At the r2SCAN level, Ta₀.₅₄Zr₀.₂₆Ti₀.₂O₂.₂₇ glass (remark: a learned potential made the glass) shows a total dielectric constant (electronic + ionic) of 22.0.

According to r2SCAN, Sn₀.₃₈In₀.₃₆Ga₀.₂₆Ox glass (remark: a learned potential made the glass) has a total dielectric constant (electronic + ionic) of 14.9.

At the r2SCAN level, zirconium aluminum strontium lanthanum oxynitride glass (Al/(Zr+Al+Sr+La) = 0.17, Sr/(Zr+Al+Sr+La) = 0.14, La/(Zr+Al+Sr+La) = 0.05, N/(N+O) = 0.38) (remark: a learned potential made the glass) shows a total dielectric constant (electronic + ionic) of 19.4.

According to r2SCAN, Si₀.₃₇Se₀.₃As₀.₂₈Sb₀.₀₅ glass (remark: a learned potential made the glass) has a total dielectric constant (electronic + ionic) of 10.9.

According to r2SCAN, Ta₀.₆₇Ti₀.₂₅Sr₀.₀₈O₂.₂₅ glass (remark: a learned potential made the glass) has a total dielectric constant (electronic + ionic) of 19.6.

At the r2SCAN level, amorphous Zn70Sn21Hf9 oxide (remark: a learned potential made the glass) shows a total dielectric constant (electronic + ionic) of 14.2.

At the r2SCAN level, silicon zirconium oxynitride glass (Zr/(Si+Zr) = 0.25, N/(N+O) = 0.62) (remark: a learned potential made the glass) shows a total dielectric constant (electronic + ionic) of 10.8.

According to r2SCAN, silicon strontium aluminum oxynitride glass (Sr/(Si+Sr+Al) = 0.25, Al/(Si+Sr+Al) = 0.12, N/(N+O) = 0.27) (remark: a learned potential made the glass) has a total dielectric constant (electronic + ionic) of 8.43.

According to r2SCAN, La₀.₇₁Al₀.₂Si₀.₀₉O₁.₅₅ glass (remark: a learned potential made the glass) has a total dielectric constant (electronic + ionic) of 20.7.

According to r2SCAN, Al₀.₆₄Nb₀.₁₉Ti₀.₁₇O₁.₇₇ glass (remark: a learned potential made the glass) has a total dielectric constant (electronic + ionic) of 14.8.

According to r2SCAN, Ti₀.₆₉Ga₀.₂₃Ta₀.₀₈O₁.₉₃ glass (remark: a learned potential made the glass) has a total dielectric constant (electronic + ionic) of 25.4.

According to r2SCAN, Ti₀.₄₅Te₀.₅₅O₂ glass (remark: a learned potential made the glass) has a total dielectric constant (electronic + ionic) of 26.4.

According to r2SCAN, amorphous Sc38Hf33La29 oxide (remark: a learned potential made the glass) has a total dielectric constant (electronic + ionic) of 22.0.

At the r2SCAN level, Se₀.₈₄Si₀.₁₆ glass (remark: a learned potential made the glass) shows a total dielectric constant (electronic + ionic) of 6.60.

According to r2SCAN, amorphous B64Si36 oxynitride with 16% N (remark: a learned potential made the glass) has a total dielectric constant (electronic + ionic) of 4.07.

At the r2SCAN level, amorphous Hf53Al38Ta9 oxide (remark: a learned potential made the glass) shows a total dielectric constant (electronic + ionic) of 14.4.